Computed values

1. individual F atom on the (111) surface of Pt: r2SCAN+rVV10 (remark: the program warned about an electronic state) distance to the closest Pt atom at the transition state for the easiest surface hop 2.07 Å, z_TS − z_top(clean) for the lowest-barrier hop 1.66 Å, Bader charge at the saddle point for the most favorable hop -0.59 e, absolute value of the Hirshfeld-projected spin moment on the adatom, easiest-hop TS 0.00 Bohr magnetons
2. alpha-alumina, Hf–vacancy defect pair (HfAl–VO), charge -2, spin 1/2, about C1 symmetry, nucleus: O with 3 Al at 1.83 to 1.99 Å and 1 Hf at 2.11 Å, 2.11 Å from the atom with the most spin: HSE06 hybrid DFT p contribution to the site's PAW-sphere spin magnetisation 0.023 electrons
3. free-standing (101) slab of tetragonal (P42/nmc) Hf0.5Zr0.5O2 with 2 cation layers, indexed using lattice parameters 3.6, 3.6 and 5.2 Å, Hf planes alternating with Zr planes, 4 exchange(s) of type O → 2 F per 45 Å² on each of the two surfaces: r2SCAN on r2SCAN+rVV10 geometries (remark: not checked against measurements; the film left that phase as it relaxed, and what it became depends on the search) absolute value of the vacuum-level discontinuity across the film 0.05 eV
4. amorphous In-Zn-O with In:Zn = 5:1, O atom (bonded to 3 In and 1 Zn; 3.52 Å from the defect) at interstitial H (charge -1; as a hydroxyl; nearest metals In at 2.4 Å, In at 2.7 Å, In at 2.8 Å, In at 2.8 Å and Zn at 3.2 Å): LAK on r2SCAN geometries (remark: such values missed their lab check; a learned potential made the glass; it may ionize in a larger cell; metals trap two of the electrons, and in HSE06 such forms are almost never as stable as charge +1; includes a lasting rearrangement of the glass) ¹⁷O C_Q 2.38 MHz